DFT results

| Formula | System | Method | Remark | Fermi-referenced Mo 3d5/2 XPS binding energy calibrated to a single measured peak [eV] | ΔBE(Mo 3d5/2) vs. the substrate peak [eV] | Initial-state Mo 3d5/2 chemical shift referenced to the substrate signal [eV] | Final-state contribution to the Mo 3d5/2 core-level shift relative to the substrate peak [eV] |
|---|---|---|---|---|---|---|---|
| bare Mo(110) | surface Mo atom (bonded to 10 Mo, and to C of the adsorbate; level with the adsorbate-free surface's top heavy atom; one of 2 alike) beside the adsorbed product of the step InMe3 → InMe2* + Me*, coverage 0.89 per nm² | r2SCAN ΔSCF on r2SCAN+rVV10 geometries | its lab check passed, but had no case like this; the product may have lower forms | 227.73 | -0.16 | -0.10 | -0.06 |